First-principles data

According to PBEsol, ordered Cd0.75Hg0.25Te (space group Fmm2, No. 42) (uniaxially strained by -0.75% along [110]) (remark: doubtful: it relaxed to a cell whose proportions differ from the given one's by over 8%) has a hole mass (harmonic mean over directions) of 0.070 m_e, an energy relative to the unstrained cell of 0.289 meV/atom and a uniaxial stress, positive in tension of -0.304 GPa.